Crystal & Method & Remark & Result \\
\hline
the reaction CHOH* → COH* + H* on Mo(321) & harmonic transition-state theory on RPBE//rev-vdW-DF2 & - & 200 °C forward rate constant, log10(k/s⁻¹) 10.4; 300 °C forward rate constant, log10(k/s⁻¹) 10.9; 400 °C forward rate constant, log10(k/s⁻¹) 11.3; log10 of the backward rate constant in site⁻¹ s⁻¹ at 300 °C and unit coverages 3.3 \\
elementary step Ru(C6H6)* + * → Ru* + C6H6* on Ru(10-11) & harmonic transition-state theory on RPBE//rev-vdW-DF2 & an earlier saddle may be higher & 200 °C forward rate constant, log10(k/s⁻¹) 11.1; 300 °C forward rate constant, log10(k/s⁻¹) 11.4; 400 °C forward rate constant, log10(k/s⁻¹) 11.7; log10 of the backward rate constant in site⁻¹ s⁻¹ at 300 °C and unit coverages 7.8 \\
isomerization of the cyclic adsorbate cyclo[C(CHC)CHCHCHCH]* to ring-opened CHCHCHCHCCHC* on Rh(111) & harmonic transition-state theory on optB88-vdW//rev-vdW-DF2 & the same calculation in rev-vdW-DF2 missed its lab check on barriers & 200 °C forward rate constant, log10(k/s⁻¹) 0.8; 300 °C forward rate constant, log10(k/s⁻¹) 2.9; 400 °C forward rate constant, log10(k/s⁻¹) 4.4; log10 k_b(300 °C) in s⁻¹, backward reaction 5.7 \\
step in which adsorbed IrF6 and adsorbed H react to give adsorbed IrF5 and adsorbed HF on Ir(211) & harmonic transition-state theory on optB88-vdW//rev-vdW-DF2 & the same calculation in rev-vdW-DF2 missed its lab check on barriers; only an estimate, as no saddle converged & log10(k_f/s⁻¹) at 200 °C, per site at unit coverages 3.8; log10(k_f/s⁻¹) at 300 °C, per site at unit coverages 5.7; log10(k_f/s⁻¹) at 400 °C, per site at unit coverages 7.1; log10 of the backward rate constant in site⁻¹ s⁻¹ at 300 °C and unit coverages -1.2 \\